DFT results

Compound, Space group, Case, Method, Remark, Result
tetragonal Mo5Si3, No. 140, DFT-r2SCAN optimised crystal structure, r2SCAN with spin–orbit coupling, -, "product ρλ of resistivity and mean free path (constant mean free path, along a) 15.4 ×10⁻¹⁶ Ω m²; product ρλ of resistivity and mean free path (constant mean free path, along c) 18.0 ×10⁻¹⁶ Ω m²; product ρλ of resistivity and mean free path (constant mean free path, from the conductivity's mean over directions) 16.2 ×10⁻¹⁶ Ω m²"
CH3C(CH2)NC(CH3)N adsorbed on the Cu(111) surface, -, -, r2SCAN+rVV10//rev-vdW-DF2, the same calculation in rev-vdW-DF2 missed its lab check, "formation energy (against CH4(g), NH3(g) and H2(g)) 6.34 eV"
amorphous Al2O3 with 7.2 OH per nm², -, "reaction Mo(MeCp)(CO)2(NO) → Mo(MeCp)(CO)(NO)* + CO (Mo(MeCp)(CO)2(NO) = dicarbonyl(methylcyclopentadienyl)(nitrosyl)molybdenum) at a full inhibitor layer of bis(dimethylamino)dimethylsilane (bound by SiMe2(NMe2)2 + H* → SiC4H12N* + C2H7N; 1.8 per nm²), less one molecule per cell,, 1.11 nm² cell, gas at 10 Pa", transition-state theory on r2SCAN+rVV10, not checked against measurements; an unconfirmed saddle; one patch of a glass that a learned potential made; the slab has a lower form; with estimated vibrations, "log10 of the net rate per site in s⁻¹, ignoring competing reactions (150 °C) -6.1; log10 of the net rate per site in s⁻¹, ignoring competing reactions (250 °C) -5.4; log10 of the net rate per site in s⁻¹, ignoring competing reactions (350 °C) -4.9"
Ru, No. 194, "interstitial carbon atom, lowest-energy site, C coordinated by 6 Ru", r2SCAN, -, vibrational energy ħω of C in the fixed host (lowest of three modes) 69 meV; vibrational energy ħω of C in the fixed host (middle of three modes) 80 meV; vibrational energy ħω of C in the fixed host (highest of three modes) 80 meV